Simulation summary

HSE06 (partly with r2SCAN force constants) + T-matrix and Boltzmann transport run on 4H-carborundum, B_i, polytype 4H, defect charge +3, defect conc. 1E20/cm3, excl. free-carrier scattering (remark: the same calculation in r2SCAN missed its lab check on dopants that give free carriers; the defect's scattering is probably a little low; from a small supercell, whose images affect the defect strongly) finished: avg. phonon-defect relaxation rate 1/τ_def (f = 2 THz) = 0.023 ns⁻¹, avg. phonon-defect relaxation rate 1/τ_def (f = 3 THz) = 0.14 ns⁻¹, avg. phonon-defect relaxation rate 1/τ_def (f = 4 THz) = 0.54 ns⁻¹, avg. phonon-defect relaxation rate 1/τ_def (f = 6 THz) = 4.6 ns⁻¹, avg. phonon-defect relaxation rate 1/τ_def (f = 8 THz) = 53 ns⁻¹, avg. phonon-defect relaxation rate 1/τ_def (f = 12 THz) = 170 ns⁻¹